Relaxed structures from a DFT study of these cases:
- an O vacancy with added N near the interface of amorphous HfO2 on amorphous In3GaZn2O8
- an O vacancy near the interface of amorphous HfO2 on amorphous In3GaZn2O8

They can include metastable forms and reference structures, such as a clean host or a free molecule. Learned potentials proposed many of the starting structures, and made any amorphous part.

A periodic cell (Ga10Hf40In30NO159Zn20, charge +5), relaxed in r2SCAN:
260
Lattice="11 0 0 0 11 0 0 0 26.6804" pbc="T T T"
O 6.081 8.355 0.059
In 1.647 9.252 0.054
O 4.221 5.692 0.311
O 3.373 8.262 0.538
O 4.36 10.958 0.62
Ga 0.782 3.963 0.705
N 5.52 0.47 0.754
O 10.425 5.313 0.777
In 9.579 1.688 1.082
O 0.359 7.816 1.114
O 0.44 10.608 1.208
O 6.353 10.661 1.234
Zn 5.006 2.447 1.395
Zn 6.791 7.09 1.363
O 6.952 5.127 1.463
O 8.734 7.421 1.548
In 9.83 9.275 1.773
O 0.501 2.545 1.929
In 4.604 9.113 2.028
O 1.714 4.903 2.067
In 3.625 5.919 2.227
In 1.694 0.871 2.33
In 8.876 5.258 2.266
Ga 0.725 6.45 2.333
O 9.051 0.097 2.524
O 3.499 1.954 2.567
O 9.102 3.133 2.664
O 5.276 7.284 2.751
O 6.29 2.202 2.875
Zn 7.192 0.471 3.032
O 2.918 10.175 2.973
Zn 6.322 4.108 3.068
O 2.199 7.149 3.239
O 10.448 5.938 3.609
O 5.709 10.269 3.64
Zn 4.277 0.529 3.817
O 4.577 4.737 3.75
In 0.122 3.473 3.873
O 10.567 9.028 3.854
O 7.621 5.306 4.07
In 1.707 8.902 4.085
O 0.685 1.182 4.219
Zn 3.488 3.157 4.157
Zn 8.223 2.525 4.308
In 5.744 6.55 4.727
In 9.991 10.96 4.65
O 7.409 7.964 4.79
In 9.416 7.311 4.86
O 8.017 0.587 4.967
O 1.854 3.688 5.099
O 3.572 1.426 5.351
O 9.737 3.526 5.427
In 6.705 9.732 5.515
O 7.081 3.074 5.817
Ga 7.987 4.705 5.832
O 3.881 6.939 5.791
O 1.925 9.054 6.064
In 1.549 1.519 6.221
In 2.636 5.288 6.332
O 6.354 5.549 6.435
O 4.749 9.744 6.389
O 9.825 8.453 6.528
O 10.79 0.219 6.57
O 9.174 5.814 6.717
Ga 3.501 8.425 6.819
Ga 4.249 0.481 6.877
Zn 5.517 3.62 6.989
In 7.572 1.434 7.16
Zn 0.395 9.365 7.168
O 7.446 10.381 7.298
O 0.98 5.713 7.419
O 5.505 1.624 7.462
In 10.54 4.144 7.591
O 3.837 4.261 7.586
O 2.671 0.423 7.75
Ga 9.118 7.356 7.821
O 0.863 2.491 7.949
O 9.105 2.484 8.024
Zn 6.377 6.135 8.264
O 7.483 7.679 8.532
In 10.372 0.764 8.599
O 3.023 8.175 8.583
O 6.384 4.157 8.797
O 0.556 9.925 9.004
Zn 1.329 6.769 9.054
O 10.323 7.205 9.185
In 7.013 9.669 9.191
Zn 5.402 1.388 9.511
Zn 2.056 2.257 9.452
In 2.673 10.113 9.499
O 7.304 1.32 9.627
O 9.928 4.484 9.635
O 4.918 10.482 9.599
In 4.37 4.527 9.673
O 9.05 10.144 9.727
In 8.039 3.446 9.79
O 3.976 2.533 9.929
O 5.362 6.452 9.896
O 2.661 5.737 10.164
Ga 10.481 8.895 10.305
O 10.408 1.388 10.534
O 2.259 0.684 10.745
Ga 9.718 6.058 10.73
In 3.726 7.462 10.68
O 1.15 7.889 10.8
O 6.458 9.079 11.147
In 8.533 0.672 11.237
O 1.573 3.147 11.181
O 7.954 5.342 11.181
O 9.078 7.78 11.298
In 6.916 7.092 11.389
O 3.378 9.277 11.549
Ga 5.037 10.202 11.607
In 10.574 3.164 11.748
Zn 0.724 0.47 11.848
O 8.472 2.781 11.786
In 3.521 2.042 11.992
In 1.961 4.989 12.038
O 3.961 4.178 12.079
O 10.776 5.347 12.122
O 10.771 9.788 12.084
O 5.393 0.975 12.191
O 5.049 6.915 12.549
In 1.283 8.419 12.823
Zn 8.008 4.315 12.901
O 7.93 10.711 12.93
In 9.056 8.884 13.106
O 10.752 1.536 13.172
Ga 4.85 5.225 13.256
O 2.142 6.544 13.467
O 2.562 1.066 13.594
O 5.101 9.942 13.648
O 6.315 4.244 13.712
O 7.546 7.603 13.798
O 1.093 3.958 13.878
O 10.568 7.646 13.941
Zn 5.713 8.124 14.006
Hf 6.317 0.466 14.173
O 9.178 4.726 14.365
Hf 0.005 5.723 14.363
Zn 3.294 10.435 14.407
Zn 9.768 0.757 14.711
Hf 1.133 2.114 14.685
O 2.171 8.838 14.73
O 5.128 1.986 15.013
O 4.254 5.347 15.018
O 8.074 0.302 15.325
O 0.49 0.054 15.41
Zn 8.194 6.723 15.406
Hf 3.049 7.007 15.386
O 10.352 2.476 15.669
Hf 5.79 3.926 15.672
O 4.795 8.067 15.68
O 1.454 5.845 15.93
O 5.804 10.825 16.147
O 2.428 2.459 16.227
O 7.467 2.767 16.209
Hf 9.169 3.943 16.335
O 6.954 5.438 16.325
O 9.949 6.008 16.256
O 3.097 10.74 16.405
Hf 1.277 9.794 16.677
Hf 4.299 1.289 16.786
O 7.588 7.956 16.936
Hf 7.776 0.891 17.216
Hf 5.802 8.988 17.195
O 4.736 3.46 17.335
O 2.441 7.831 17.303
O 10.785 8.291 17.309
O 0.009 4.103 17.62
Hf 0.552 6.425 17.638
O 9.518 10.658 17.627
Hf 1.848 3.266 17.935
O 5.92 1.324 18.245
O 8.464 4.564 18.176
Hf 9.011 8.781 18.238
O 9.103 1.984 18.32
Hf 6.963 6.008 18.314
O 5.223 7.336 18.295
O 7.23 10.078 18.404
O 1.263 10.613 18.552
O 3.294 1.914 18.652
O 2.151 5.103 18.796
O 4.64 9.842 18.754
O 0.75 2.059 19.154
Hf 3.518 8.166 19.171
Hf 10.331 0.465 19.333
Hf 5.157 3.038 19.348
Hf 9.88 3.611 19.37
O 8.238 7.172 19.408
O 5.876 4.908 19.535
O 10.554 5.865 19.467
O 1.537 7.58 19.782
O 10.107 9.278 19.887
Hf 6.171 0.037 20.025
Hf 2.47 0.636 20.075
O 6.722 2.256 20.462
Hf 1.327 5.609 20.603
O 4.484 1.101 20.677
O 8.581 4.498 20.675
O 2.83 9.667 20.674
O 9.664 1.961 20.761
O 8.006 10.791 20.839
O 4.128 7.327 20.894
O 4.098 3.713 20.981
O 0.306 3.941 21.036
O 0.579 0.11 21.059
Hf 9.214 6.327 21.076
Hf 0.746 8.978 21.117
O 5.856 9.657 21.638
O 2.202 1.904 21.724
Hf 7.554 3.293 21.916
Hf 4.547 5.532 21.903
O 0.057 6.885 21.882
Hf 0.193 2.089 22.049
O 7.904 7.521 22.025
O 2.427 5.755 22.27
Hf 7.833 9.512 22.32
O 6.453 4.99 22.381
Hf 4.064 8.926 22.434
Hf 4.107 2.243 22.49
O 10.05 9.261 22.643
O 1.978 8.533 22.793
O 3.939 0.036 22.971
O 8.877 5.275 23.062
O 6.194 2.203 23.197
O 8.916 2.528 23.305
O 5.013 7.179 23.269
O 4.136 4.162 23.447
O 0.471 3.294 23.726
Hf 7.179 6.458 23.731
Hf 1.383 6.808 23.683
O 0.206 0.721 23.836
O 8.365 10.746 23.998
O 7.141 8.528 24.213
Hf 10.32 10.04 24.356
O 3.288 2.042 24.475
Hf 9.717 4.178 24.513
O 3.966 9.092 24.632
Hf 7.545 1.664 24.668
Hf 3.973 0.081 24.897
O 10.995 5.811 24.864
O 2.874 6.291 24.909
Hf 1.302 1.99 25.078
O 5.793 5.726 25.12
O 0.47 8.388 25.097
O 6.013 0.212 25.189
Hf 3.874 4.295 25.423
O 8.423 6.241 25.421
O 8.078 3.431 25.531
Hf 4.503 7.324 25.577
O 2.066 0.121 25.763
Hf 7.329 9.714 25.772
O 9.276 9.121 26.148
O 10.671 2.742 26.173
O 2.143 3.57 26.212
Hf 10.038 7.032 26.224
O 8.36 0.722 26.358
O 5.233 3.14 26.359
Zn 6.723 4.521 26.351

A periodic cell (Ga10Hf40In30NO159Zn20, charge +5), relaxed in r2SCAN:
260
Lattice="11 0 0 0 11 0 0 0 26.6804" pbc="T T T"
N 5.201 0.547 0.094
O 6.089 8.431 0.242
In 1.568 9.241 0.215
O 4.066 5.784 0.426
O 3.438 8.491 0.592
Ga 0.681 4.018 0.741
O 5.884 10.819 0.84
In 9.532 1.695 0.926
O 10.411 5.417 0.912
O 0.266 7.786 1.114
Zn 4.897 2.468 1.252
O 6.92 5.073 1.508
Zn 6.758 7.035 1.461
O 8.673 7.372 1.618
O 0.466 2.431 1.77
In 9.756 9.203 1.909
O 0.758 10.156 1.947
In 1.864 0.908 2.102
In 4.753 9.154 2.11
O 1.572 4.805 2.284
O 9.1 0.13 2.396
In 8.836 5.213 2.377
In 3.535 5.911 2.384
Ga 0.61 6.441 2.39
O 3.465 2.149 2.47
O 9.081 3.099 2.665
O 6.096 2.095 2.776
O 5.236 7.263 2.792
O 3.252 10.354 2.929
Zn 7.333 0.644 2.953
Zn 6.324 3.977 3.093
O 2.109 7.27 3.118
O 5.987 10.295 3.496
Zn 4.558 0.714 3.662
O 10.367 5.981 3.694
In 1.648 9.18 3.731
In 0.36 3.393 3.781
O 4.608 4.722 3.773
O 10.388 9.038 3.967
O 0.872 1.161 4.131
O 7.541 5.199 4.148
Zn 3.583 3.129 4.209
Zn 8.502 2.651 4.491
In 10.09 0.084 4.56
In 5.693 6.533 4.729
O 8.105 0.667 4.919
O 7.403 7.866 4.862
In 9.441 7.353 4.954
O 1.979 3.627 5.163
O 3.729 1.406 5.276
O 10.09 3.337 5.413
In 6.77 9.727 5.404
O 3.786 6.892 5.654
O 1.901 9.187 5.746
O 7.168 3.09 5.91
Ga 7.782 4.816 5.977
In 1.639 1.473 6.171
O 4.789 9.675 6.233
In 2.663 5.255 6.378
O 10.841 0.202 6.503
O 6.19 5.599 6.511
Ga 3.395 8.453 6.563
O 9.877 8.321 6.691
Ga 4.314 0.395 6.776
O 9.135 5.663 6.839
Zn 0.479 9.335 7.043
In 7.652 1.355 7.141
Zn 5.501 3.502 7.093
O 7.494 10.295 7.222
O 5.572 1.526 7.426
O 0.987 5.642 7.437
In 10.605 4.035 7.544
O 2.761 0.35 7.697
O 3.843 4.221 7.654
Ga 9.187 7.209 7.949
O 0.942 2.394 7.951
O 9.164 2.421 8.023
Zn 6.256 6.181 8.31
O 2.898 8.134 8.301
In 10.476 0.707 8.55
O 7.563 7.55 8.744
O 6.391 4.17 8.827
O 0.596 9.874 8.913
Zn 1.471 6.777 9.01
In 7.079 9.643 9.146
O 10.442 7.1 9.27
Zn 2.179 2.113 9.397
Zn 5.432 1.283 9.458
In 2.73 9.91 9.48
O 7.344 1.246 9.578
O 5.006 10.37 9.575
O 10.007 4.374 9.674
In 4.362 4.508 9.723
O 9.11 10.088 9.695
In 8.058 3.41 9.752
O 4.062 2.474 9.919
O 5.284 6.487 9.948
O 2.65 5.698 10.243
Ga 10.564 8.88 10.27
O 10.481 1.285 10.508
O 2.351 0.556 10.68
O 1.33 8.029 10.743
Ga 9.803 5.992 10.76
In 3.705 7.281 11.136
In 8.576 0.608 11.195
O 1.676 3.026 11.197
O 8.025 5.31 11.185
In 7.016 7.102 11.182
O 6.677 9.138 11.196
O 9.186 7.736 11.321
In 10.619 3.12 11.562
O 3.527 9.252 11.587
Ga 5.165 10.152 11.591
O 8.515 2.727 11.723
Zn 0.83 0.469 11.84
In 3.607 1.96 11.958
O 4.074 4.139 12.068
In 2.032 4.853 12.123
O 10.863 5.276 12.141
O 10.838 9.785 12.078
O 5.481 0.927 12.193
O 5.346 6.852 12.597
In 1.328 8.413 12.813
Zn 8.056 4.234 12.883
O 8.107 10.777 13.003
O 10.816 1.572 13.123
In 9.14 8.866 13.098
O 2.582 6.651 13.202
Ga 4.989 5.166 13.261
O 2.585 1.007 13.537
O 5.21 9.905 13.671
O 6.395 4.131 13.76
O 1.212 3.975 13.946
O 10.69 7.555 13.871
O 7.709 7.704 13.986
Zn 5.863 8.106 14.062
Hf 6.38 0.455 14.205
O 9.194 4.624 14.384
Hf 10.956 5.634 14.36
Zn 3.382 10.396 14.36
Zn 9.758 0.759 14.594
Hf 1.175 2.072 14.675
O 2.219 8.816 14.707
O 5.176 1.955 15.037
O 4.319 5.321 14.999
Hf 3.142 7.006 15.325
O 0.491 0.024 15.352
O 8.106 0.36 15.372
Zn 8.254 6.754 15.524
O 10.386 2.454 15.626
Hf 5.823 3.909 15.722
O 4.865 8.04 15.712
O 1.468 5.956 15.815
O 2.458 2.411 16.211
O 9.963 5.979 16.244
O 5.851 10.795 16.177
O 7.481 2.775 16.3
O 3.13 10.723 16.336
Hf 9.201 3.905 16.396
O 6.996 5.422 16.361
Hf 1.315 9.774 16.619
Hf 4.34 1.245 16.794
O 7.617 7.943 17.037
Hf 7.824 0.906 17.269
O 4.689 3.445 17.338
O 2.496 7.832 17.282
O 10.804 8.291 17.3
Hf 5.826 8.986 17.259
O 0.101 4.12 17.563
Hf 0.586 6.407 17.614
O 9.549 10.676 17.63
Hf 1.969 3.3 17.908
O 8.596 4.628 18.219
O 5.954 1.313 18.265
O 9.203 2.049 18.279
Hf 7.042 6.015 18.337
Hf 9.06 8.809 18.282
O 5.274 7.326 18.376
O 7.267 10.079 18.469
O 1.351 10.618 18.482
O 3.354 1.88 18.649
O 2.159 5.188 18.696
O 4.599 9.822 18.742
O 0.836 2.102 19.068
Hf 3.472 8.075 19.128
Hf 10.47 0.52 19.26
Hf 5.195 3.001 19.365
Hf 10.033 3.66 19.401
O 6.055 4.776 19.464
O 10.632 5.862 19.503
O 8.299 7.189 19.474
O 1.413 7.707 19.71
O 10.104 9.391 19.914
Hf 2.591 0.545 20.021
Hf 6.207 0.019 20.083
O 6.762 2.232 20.483
Hf 1.487 5.772 20.59
O 3.62 6.666 20.588
O 4.532 1.062 20.716
O 9.848 1.947 20.727
O 2.932 9.558 20.714
O 8.704 4.464 20.758
O 0.72 0.111 20.982
O 0.51 3.987 20.993
O 7.973 10.86 20.983
O 4.232 3.691 21.065
Hf 9.246 6.357 21.119
Hf 0.701 9.035 21.166
O 2.301 1.911 21.579
O 5.825 9.624 21.627
Hf 7.45 3.399 21.894
O 0.064 6.981 21.893
Hf 0.367 2.141 21.998
Hf 4.373 5.501 22.087
O 7.927 7.606 22.086
Hf 7.889 9.584 22.436
O 6.366 5.044 22.454
O 2.265 5.662 22.492
Hf 4.047 9.076 22.506
Hf 4.06 2.215 22.554
O 10 9.409 22.713
O 1.963 8.585 22.836
O 3.942 0.066 23.035
O 4.961 7.273 23.044
O 8.81 5.424 23.067
O 6.104 2.179 23.237
O 8.766 2.618 23.29
O 4.028 4.098 23.586
O 0.511 0.654 23.68
Hf 7.102 6.57 23.715
Hf 1.306 6.899 23.733
O 0.301 3.247 23.754
O 8.286 10.849 24.173
O 6.994 8.66 24.3
O 2.965 1.929 24.431
Hf 9.64 4.265 24.487
Hf 10.353 10.242 24.513
Hf 7.475 1.823 24.66
O 3.895 9.148 24.682
O 10.908 5.909 24.903
Hf 3.657 0.131 24.991
O 2.827 6.432 24.987
Hf 0.963 1.949 25.238
O 5.669 5.923 25.163
O 0.42 8.541 25.192
O 5.681 0.444 25.465
O 7.94 3.579 25.46
Hf 3.697 4.432 25.519
O 8.306 6.317 25.453
Hf 4.417 7.455 25.746
Hf 7.352 9.787 25.905
O 10.67 0.546 26.098
O 10.443 3.142 26.17
O 2.032 3.589 26.242
O 5.157 3.27 26.291
Zn 6.646 4.684 26.338
Hf 9.931 7.065 26.288
O 9.16 9.133 26.311
O 2.224 0.262 26.406
O 7.912 0.871 26.483

A periodic cell (Ga10Hf40In30NO159Zn20, charge +4, net moment 1 μB), relaxed in r2SCAN:
260
Lattice="11 0 0 0 11 0 0 0 26.6804" pbc="T T T"
O 6.057 8.281 0.023
In 1.664 9.236 0.07
O 4.25 5.662 0.309
O 4.291 10.857 0.519
O 3.338 8.168 0.597
Ga 0.777 3.982 0.705
N 5.428 0.484 0.834
O 10.387 5.298 0.772
In 9.584 1.707 1.086
O 0.352 7.81 1.139
O 6.382 10.568 1.124
O 0.456 10.597 1.225
Zn 5.04 2.366 1.392
O 6.964 5.127 1.435
Zn 6.789 7.087 1.353
O 8.729 7.426 1.552
In 9.832 9.281 1.773
O 0.509 2.562 1.932
O 1.721 4.958 2.015
In 4.646 9.155 1.961
In 3.599 6.014 2.193
In 1.707 0.882 2.316
In 8.868 5.258 2.281
Ga 0.711 6.459 2.376
O 9.056 0.11 2.514
O 3.503 1.968 2.576
O 9.123 3.131 2.713
O 5.279 7.314 2.748
Zn 7.144 0.375 2.861
O 6.361 2.232 2.898
Zn 6.232 4.17 2.99
O 2.914 10.182 2.968
O 2.164 7.129 3.33
O 10.42 5.949 3.627
O 5.686 10.28 3.637
O 4.533 4.78 3.729
Zn 4.252 0.525 3.817
In 0.051 3.424 3.908
O 10.552 9.047 3.869
O 7.593 5.29 4.05
Zn 3.443 3.192 4.116
In 1.698 8.934 4.078
O 0.669 1.195 4.215
Zn 7.968 2.474 4.168
In 9.964 10.987 4.643
In 5.75 6.554 4.72
O 7.406 7.972 4.801
O 7.986 0.574 4.95
In 9.415 7.333 4.89
O 1.825 3.693 5.088
O 3.561 1.441 5.351
O 9.753 3.593 5.519
In 6.691 9.757 5.485
O 7.089 3.068 5.808
Ga 8.035 4.68 5.794
O 3.905 6.942 5.816
O 1.926 9.068 6.064
In 1.548 1.532 6.222
In 2.637 5.295 6.303
O 6.376 5.532 6.417
O 4.747 9.759 6.397
O 10.784 0.237 6.566
O 9.81 8.487 6.557
O 9.148 5.867 6.711
Ga 3.502 8.436 6.815
Ga 4.248 0.5 6.868
Zn 5.534 3.626 6.969
In 7.596 1.423 7.104
Zn 0.397 9.383 7.163
O 7.447 10.37 7.286
O 0.991 5.721 7.407
O 5.527 1.621 7.455
In 10.54 4.156 7.573
O 3.838 4.252 7.554
O 2.678 0.445 7.76
Ga 9.108 7.378 7.842
O 0.858 2.496 7.956
O 9.091 2.464 8.041
Zn 6.38 6.141 8.225
In 10.371 0.767 8.603
O 7.49 7.669 8.623
O 3.02 8.182 8.58
O 6.383 4.157 8.797
Zn 1.336 6.772 9.036
O 0.567 9.932 9.005
O 10.337 7.21 9.187
In 7.02 9.715 9.191
Zn 2.057 2.25 9.45
Zn 5.406 1.396 9.494
In 2.683 10.12 9.495
In 4.365 4.527 9.639
O 9.924 4.489 9.615
O 4.914 10.487 9.608
O 7.299 1.284 9.651
O 9.067 10.145 9.73
In 8.04 3.431 9.779
O 5.338 6.463 9.848
O 3.978 2.535 9.923
O 2.657 5.725 10.155
Ga 10.496 8.896 10.303
O 10.419 1.386 10.541
Ga 9.727 6.052 10.723
In 3.709 7.459 10.672
O 2.27 0.682 10.752
O 1.174 7.889 10.798
O 1.582 3.14 11.186
O 7.957 5.345 11.173
O 6.486 9.106 11.152
In 8.547 0.671 11.251
In 6.92 7.105 11.276
O 9.091 7.774 11.297
O 3.391 9.271 11.558
Ga 5.045 10.203 11.611
O 8.481 2.789 11.779
In 10.581 3.16 11.755
Zn 0.735 0.466 11.852
In 3.532 2.043 11.991
In 1.975 4.983 12.038
O 3.975 4.179 12.075
O 10.788 5.341 12.114
O 10.783 9.781 12.085
O 5.397 0.973 12.207
O 5.096 6.91 12.518
In 1.298 8.416 12.823
Zn 8.016 4.332 12.896
O 7.952 10.715 12.947
In 9.064 8.871 13.104
O 10.757 1.529 13.176
Ga 4.881 5.227 13.241
O 2.167 6.542 13.46
O 2.57 1.06 13.592
O 6.328 4.226 13.712
O 5.115 9.931 13.652
O 7.575 7.62 13.845
O 1.107 3.951 13.878
O 10.589 7.637 13.934
Zn 5.735 8.109 13.995
Hf 6.326 0.459 14.181
O 9.202 4.703 14.36
Hf 0.017 5.716 14.363
Zn 3.309 10.431 14.406
Zn 9.776 0.744 14.718
Hf 1.141 2.106 14.687
O 2.186 8.832 14.73
O 5.14 1.979 15.018
O 4.273 5.351 15.003
O 8.078 0.31 15.338
O 0.499 0.038 15.407
Zn 8.217 6.735 15.43
Hf 3.066 7.005 15.386
O 10.367 2.465 15.672
Hf 5.798 3.924 15.674
O 4.812 8.061 15.679
O 1.467 5.846 15.929
O 2.434 2.45 16.227
O 7.473 2.771 16.218
O 9.962 6.004 16.248
O 5.811 10.817 16.154
Hf 9.184 3.933 16.336
O 6.965 5.436 16.318
O 3.107 10.735 16.4
Hf 1.294 9.783 16.677
Hf 4.31 1.284 16.792
O 7.593 7.952 16.961
Hf 7.782 0.893 17.229
Hf 5.803 8.984 17.208
O 4.723 3.451 17.325
O 2.45 7.829 17.307
O 10.789 8.288 17.318
O 0.035 4.107 17.615
Hf 0.564 6.423 17.644
O 9.52 10.658 17.625
Hf 1.878 3.275 17.935
O 8.495 4.578 18.169
O 5.928 1.32 18.25
O 9.128 1.996 18.296
Hf 6.987 6.012 18.304
O 5.228 7.332 18.305
Hf 9.018 8.786 18.256
O 7.236 10.077 18.422
O 1.28 10.617 18.542
O 3.309 1.907 18.656
O 2.161 5.116 18.804
O 4.637 9.836 18.76
O 0.778 2.066 19.139
Hf 3.523 8.156 19.192
Hf 10.369 0.472 19.311
Hf 5.168 3.033 19.353
Hf 9.899 3.614 19.37
O 8.249 7.175 19.422
O 5.915 4.877 19.48
O 10.559 5.864 19.47
O 1.53 7.588 19.787
O 10.112 9.302 19.891
Hf 6.178 0.03 20.05
Hf 2.486 0.634 20.083
O 6.733 2.259 20.464
Hf 1.323 5.617 20.613
O 4.49 1.095 20.692
O 9.698 1.941 20.728
O 8.595 4.488 20.676
O 2.832 9.663 20.688
O 4.108 7.307 20.91
O 7.986 10.796 20.887
O 4.133 3.718 20.997
O 0.314 3.939 21.033
O 0.597 0.109 21.053
Hf 9.208 6.324 21.092
Hf 0.741 8.98 21.136
O 5.842 9.641 21.644
O 2.206 1.907 21.723
Hf 7.523 3.328 21.927
O 0.047 6.885 21.885
Hf 0.192 2.079 22.049
Hf 4.511 5.536 21.964
O 7.908 7.53 22.038
O 2.398 5.743 22.296
O 6.437 5.027 22.372
Hf 7.814 9.511 22.366
Hf 4.108 2.226 22.511
Hf 4.043 8.951 22.468
O 10.053 9.261 22.662
O 1.961 8.529 22.805
O 3.939 0.026 22.994
O 8.859 5.28 23.067
O 6.182 2.23 23.19
O 8.905 2.537 23.276
O 4.98 7.195 23.3
O 4.111 4.145 23.468
O 0.466 3.292 23.724
Hf 1.366 6.805 23.715
O 0.188 0.729 23.817
Hf 7.173 6.486 23.752
O 8.387 10.753 24.023
O 7.126 8.543 24.232
Hf 10.323 10.043 24.377
O 3.287 2.025 24.498
Hf 9.713 4.169 24.507
Hf 7.538 1.653 24.656
O 3.913 9.083 24.671
O 10.971 5.808 24.874
O 2.846 6.265 24.93
Hf 3.976 0.075 24.953
O 6.028 0.201 25.101
Hf 1.292 1.979 25.078
O 5.781 5.7 25.093
O 0.459 8.374 25.122
O 8.404 6.266 25.429
O 8.075 3.434 25.509
Hf 3.872 4.267 25.451
Hf 4.496 7.302 25.576
O 2.005 0.099 25.736
Hf 7.291 9.756 25.831
O 10.665 2.742 26.17
O 2.135 3.549 26.222
Hf 10.017 7.037 26.245
O 9.264 9.141 26.171
Zn 6.716 4.512 26.331
O 8.356 0.761 26.363
O 5.247 3.121 26.36
